DFT results

Q: What does HSE12s give for Ag (Fm-3m)?
A: The density of states within about 0.4 eV of the Fermi level is 0.232 states/eV per atom.

Q: What does PET-OMat-S (machine-learned potential) give for ordered Rb₀.₅Na₀.₅LiTe (P4mm, no. 99)?
A: The volume is 31.0 Å³/atom.

Q: What does G0W0+BSE give for GeTiO₄ (Cc, no. 9) (-2% isotropic strain within the (100) plane) (remark: doubtful: the step to a band edge, which was taken from another method's bands, may not hold here)?
A: The energy of the lowest bright exciton is 5.288 eV.

Q: What does DFT-PBEsol give for Au₂AgSn₂ (P3̄m1, no. 164) (at the lattice parameters of Pd₂AgSn₂)?
A: The Drude plasma energy (mean over directions) is 7.206 eV, the Drude plasma energy (in the basal plane) is 6.370 eV, the Drude plasma energy (along c) is 8.638 eV, the resistivity times mean free path, ρλ (mean over directions) is 10.93 10⁻¹⁶ Ω m², the resistivity times mean free path, ρλ (in the basal plane) is 13.26 10⁻¹⁶ Ω m² and the resistivity times mean free path, ρλ (along c) is 8.093 10⁻¹⁶ Ω m².